Calculated properties

gas-phase dissociation Hdmap → (CH3)2NCH2CHCH3 + OH, parent molecule: 1-dimethylamino-2-propanol by CCSD(T)//ωB97X-D3(BJ) (remark: not checked against measurements) => D_0 4.14 eV
F adsorbed on clean Al(111), coverage 29.0 nm⁻², reaction F(g) → F(surface), 0.83 nm² cell by rev-vdW-DF2//r²SCAN+rVV10 (remark: r2SCAN+rVV10 missed its lab check; a rebuilt layer, which a real surface needn't reach) => integral reaction energy at this coverage, averaged from zero coverage -5.86 eV
monoclinic HfO2 (P21/c), Co on Hf's site, net spin 5 μB at charge 0 and 4 μB at charge -1 by DD-r²SCAN (remark: the same atoms are lower as another defect; such values missed their lab check) => E_em^vert (e⁻ capture, initial q = 0) 3.86 eV
pristine Ru(0001), C atom (in CH3Al; bonded to 3 H and Al) of reacted AlMe3 (split into CH3Al (on Ru) and 2 × CH3 (on Ru)), coverage 0.99 per nm² by PBEsol ΔSCF on r²SCAN+rVV10 geometries (remark: not checked against measurements; other products may be lower) => C 1s binding energy shift relative to C bonded to 3 H and Al in gas-phase trimethylaluminum, with the work function of the adsorbate-free surface added -0.77 eV
the gas-phase dissociation SiF2Cl2 → SiF2Cl + Cl by CCSD(T)//ωB97X-D3(BJ) (remark: not checked against measurements) => D_0 4.94 eV
abstraction reaction MoO₂Cl₂ + SiH₃ → MoO₂Cl + SiH₃Cl in the gas phase by PBE0-D3(BJ)//ωB97X-D3(BJ) (remark: the same calculation in ωB97M-V missed its lab check on transition metals' reaction enthalpies) => Δ_rH(298 K) -35.2 kJ/mol
gas-phase dissociative electron attachment e⁻ + SiMe2(OiPr) → SiMe2⁻ + OiPr by r²SCAN-D4//ωB97X-D3(BJ) (remark: not checked against measurements) => thermochemical reaction threshold ΔE(0 K) 3.27 eV
dissociation of adsorbed CH₂C(O)CHCHCH into adsorbed CH₂C(O)CHCCH and H on Mo(110) by optB88-vdW//rev-vdW-DF2 (remark: the same calculation in rev-vdW-DF2 missed its lab check) => intrinsic activation energy of the surface step, from the adsorbed reactant 0.64 eV
the reaction Ti(C6H6)* → Ti* + C6H6* on Al-terminated γ-TiAl(110) by optB88-vdW//rev-vdW-DF2 (remark: this method puts whole depositions too far uphill) => reaction energy with each species adsorbed separately 1.84 eV
RhCl2 adsorbed on Rh(111) precovered with 9.9 O per nm², 1.01 nm² cell by rev-vdW-DF2 (remark: the layer rearranges into a higher form than its reference, and a lower one may exist; the search may have missed a lower arrangement of the layer) => q_ads (Bader) 0.03 e, adsorption-induced work function change -0.37 eV, highest harmonic wavenumber of the adsorbate 281 cm-1
Si(SiH₃)F₂(g) dissociating to SiF₂(g) and SiH₃(g) by ωB97M-V//ωB97X-D3(BJ) (remark: not checked against measurements) => D_0 1.05 eV
CH₂CHNH₂ adsorbed on the Al/Ni termination of NiAl(110) by optB88-vdW//rev-vdW-DF2 (remark: the same calculation in rev-vdW-DF2 missed its lab check) => chemisorption or physisorption energy (negative if bound) -0.80 eV, formation energy relative to CH₄(g), NH₃(g) and H₂(g) 1.96 eV
polar o-HfO₂ co-doped on the cation sublattice with Y (12.5%) and Nb (12.5%), stress-free, one quasi-random Hf24Y4Nb4O64 cell, single domain, axis 1 the long one and 3 along the polarization as counted from fluorite by HSE06 hybrid DFT (remark: not checked against measurements) => 33 component of the piezoelectric stress tensor e -1.66 C m⁻², 31 component of the piezoelectric stress tensor e -2.75 C m⁻², 32 component of the piezoelectric stress tensor e -1.83 C m⁻², 15 component of the piezoelectric stress tensor e -0.46 C m⁻², 24 component of the piezoelectric stress tensor e 0.64 C m⁻²
isolated neutral Xe–Os atom pair, lowest electronic state found by scalar-relativistic r²SCAN => energy gap between the two lowest electronic configurations found at 2.6 Å 0.12 eV, energy gap between the two lowest electronic configurations found at 2.8 Å 0.14 eV, energy gap between the two lowest electronic configurations found at 3 Å 0.16 eV, energy gap between the two lowest electronic configurations found at 3.25 Å 0.18 eV
SiO₂ film on the Si(001) substrate in model 2, Si dangling bond (backed by three O) (charge +1; 1.5 Å into the amorphous SiO2 from the interface; nearest its centre are Si at 0.0 Å, O at 1.6 Å and O at 1.6 Å) in a stack by PBEsol on HSE06 geometries (remark: atoms' shifts narrowly missed their lab check; one small model of the interface) => initial-state Si 2p binding energy shift due to the defect, for a single atom 3.1 Å from the defect centre 0.47 eV, initial-state O 1s binding energy shift due to the defect, for a single atom 3.2 Å from the defect centre 0.54 eV, initial-state Si 2p binding energy shift due to the defect, for a single atom 3.4 Å from the defect centre 1.19 eV, initial-state contribution to the defect-induced O 1s binding-energy shift ΔE_B, averaged over 2 atoms at a distance of 3.5 Å from the defect center 0.49 eV, initial-state O 1s binding energy shift due to the defect, for a single atom 3.6 Å from the defect centre 1.04 eV, initial-state O 1s binding energy shift due to the defect, for a single atom 3.7 Å from the defect centre 0.73 eV
the aqueous cleavage of the Si-N bond of Si(NHSiH3)(OH)2-NHSiH3 (a cluster model of silicon nitride) by F⁻, 3 further explicit waters, etchant at 1 mol/L, associative path by PBE0-D3(BJ)/SMD//B3LYP-D4 (remark: this method missed its lab check) => ΔG(separated reactants → reactant complex) at 25 °C 16.6 kJ/mol, ΔG‡(TS1) vs. separated reactants (Si–F formation, 25 °C) 53.7 kJ/mol, relative free energy ΔG of the adduct IM1 at 25 °C (separated reactants taken as zero) 36.3 kJ/mol, relative Gibbs energy of the adduct INT2 (25 °C, separated reactants as zero) 59.7 kJ/mol, ΔG(TS3, Si–N cleavage + H transfer) vs. separated reactants at 25 °C 64.1 kJ/mol, Gibbs energy ΔG of the post-reactive complex relative to the reactants at infinite separation (25 °C) 2.2 kJ/mol
antiparallel bilayer of ZrSe2 on GaSe sliding from AbbA BaC to AbbA CbA stacking, sites lettered from the bottom, anions in capitals, strained to a common lattice by optB86b-vdW (remark: not checked against measurements; sensitive to the choice of valence shells) => interlayer binding energy (in AbbA CbA stacking) 21.30 meV/Å², sliding barrier (out of AbbA CbA stacking) 28.31 meV per unit cell, sliding barrier per area (out of AbbA CbA stacking) 2.302 meV/Å², sliding barrier (out of AbbA BaC stacking) 6.00 meV per unit cell, peak interlayer shear stress (out of AbbA CbA stacking) 452 MPa
amorphous SiO2 with 4.1 OH per nm², reaction Mo(cht)(CO)3 → Mo(cht)(CO)2* + CO (Mo(cht)(CO)3 = tricarbonyl(cycloheptatriene)molybdenum) at a full inhibitor layer of butylphosphonic acid (bound by BuPO3H2 + OH* → PC4H10O3* + H2O; 3.4 per nm²), less one molecule per cell,, 1.45 nm² cell, gas at 10 Pa by transition-state theory on HSE06-D3(BJ)//r²SCAN+rVV10 (remark: not checked against measurements; a spectator ligand has slipped on or left its metal; from a constrained structure, not a true saddle; one patch of a glass that a learned potential made; the slab has a lower form; with estimated vibrations) => common logarithm of the forward reaction rate coefficient (per second, from the adsorbed state) at 250 °C -6.0
InN(101̄0) surface without adsorbates, reaction Si (adatom) + In (top layer) → Si (top layer) + In (adatom) (incorporation of an adatom), 1.61 nm² cell by HSE06-D3(BJ)//r²SCAN+rVV10 (remark: not checked against measurements; its electronic state is in doubt) => reaction energy for incorporation (negative = exothermic) -2.74 eV
gaseous RhH2F, name: fluorodihydridorhodium by PBE0-D3(BJ)//ωB97X-D3(BJ) (remark: not checked against measurements; a species has a lower, rearranged form; a ground state's spin is unsure) => IP_ad (cation rearranges during geometry optimization) 9.26 eV
H substituting for O in a stack of amorphous Al₂O₃ sandwiched between W(110) electrodes, with 6.2 nm⁻² of excess O, 1.5 Å from the electrode's outer plane at interface 1, at a site bonded to 1 Al + 3 W, 8.8×10¹³ per cm² by LAK (remark: one site in one model; the defect moves or rebonds away from this site; another form of the defect shifts it differently; only its sign was checked against measurements) => electron barrier shift (positive for an increase in effective work function) 0.21 eV
isolated neutral He–Ru atom pair, lowest electronic state found, positive if the Ru end is positive by scalar-relativistic r²SCAN => dipole at 2.2 Å internuclear separation -1.29 D, dipole at 2.4 Å internuclear separation -0.97 D, dipole at 2.6 Å internuclear separation -0.72 D, dipole at 2.8 Å internuclear separation -0.51 D, dipole at 3 Å internuclear separation -0.36 D
CH₃C(O)CHC(CH₂)O* → CH₃CCHC(CH₂)O* + O* on Ni/Si-terminated NiSi(111) by optB88-vdW//rev-vdW-DF2 (remark: not checked against measurements) => reaction energy with each species adsorbed separately -0.70 eV
the gas-phase dissociation AsPhCl2 → AsPhCl + Cl by r²SCAN-D4//ωB97X-D3(BJ) (remark: not checked against measurements) => D_0 3.15 eV
the gas-phase dissociative ionization e⁻ + Mo(PH3) → Mo⁺ + PH3 + 2 e⁻ by CCSD(T)//ωB97X-D3(BJ) (remark: not checked against measurements; a species has a lower, rearranged form) => thermochemical reaction threshold ΔE(0 K) 7.23 eV
TiO₂ (anatase, (101) surface, no adsorbates), ordered monolayer of the sulfonic acid C4H10O3S (R-SO3H → RSO3* + H*, R = butyl, H* on a surface anion), 3.45 molecules per nm², 2 per cell by rev-vdW-DF2 (remark: this kind of calculation missed its lab check; such tilts were far too large) => mean tilt angle θ of the tails relative to the surface normal 48.5 °
the gas-phase ligand exchange SiCl(CH3)3 + AlCl3 → SiCl2(CH3)2 + Al(CH3)Cl2 by ωB97M-V//ωB97X-D3(BJ) (remark: not checked against measurements) => Δ_rH(298 K) 37.5 kJ/mol, Gibbs free energy of reaction at 100 °C and 1 bar 30.1 kJ/mol, Gibbs free energy of reaction at 200 °C and 1 bar 28.4 kJ/mol, Gibbs free energy of reaction at 300 °C and 1 bar 26.8 kJ/mol, Gibbs free energy of reaction at 400 °C and 1 bar 25.2 kJ/mol
second transition state in the aqueous oxidation of the Ge-H bond of Ge(OH)3-H by HO2⁻, 3 further explicit waters, etchant at 1 mol/L, multistep oxidation; at this point: H-O forms, Ge-H breaks and O-O breaks by B3LYP-D4/C-PCM => Ge(central)–H(leaving) bond length 1.653 Å, magnitude of the unstable-mode frequency 860 cm-1
Si(110), with one H on each top Si atom, etch step (*Si)(*SiH)2SiH + MeOH(g) → (*Si)(*SiH)2Si(OCH3) + H2(g) (MeOH replacing H), 1.25 nm² cell by RPBE//r²SCAN+rVV10 (remark: r2SCAN+rVV10 missed its lab check on barriers) => E_act (adsorbed reactants → TS) 1.75 eV, ΔE_TS vs. isolated reactants 1.86 eV, reverse activation energy relative to the adsorbed products 2.18 eV, overall energy barrier (largest increase from any state to a subsequent one, including desorption) 1.86 eV
gas-phase reaction SnBr → Sn + Br by a collision-limit estimate on ωB97M-V//PBE0-D3(BJ) (remark: not checked against measurements; spin-orbit coupling is treated only roughly) => maximum possible log10 k∞ at 200 °C, k∞ in s⁻¹ -19.7, maximum possible log10 k∞ at 300 °C, k∞ in s⁻¹ -13.8, maximum possible log10 k∞ at 400 °C, k∞ in s⁻¹ -9.7
Re(0001) substrate with a pseudomorphic V coating, 2 monolayers by r²SCAN+rVV10 => electron work function 4.24 eV, shortest interfacial bond length to substrate Re 2.56 Å, QTAIM (Bader) charge per atom of the first layer 0.45 e, absolute value of the Hirshfeld-projected spin moment per atom, top layer 1.31 μ_B, d-band center of the topmost atomic layer (E_F = 0) 0.68 eV
theta-aluminium oxide (C2/m, No. 12), O vacancy adjacent to Si substituting for Al, in its lowest form at each charge by HSE06 hybrid DFT (remark: the supercell may bias an open shell's anisotropy; not checked against measurements) => strain derivative of the formation energy in charge state 0 under tensile biaxial strain in the (001) plane 68 meV/%, formation energy change per unit tensile strain under [100] uniaxial stress, defect charge 0 -37 meV/%